Zn4InGaO7 (P63/mmc), -2.4% biaxial strain in the (11-20) plane; HSE06; computed direct gap E$_{g}$,dir: 2.822 eV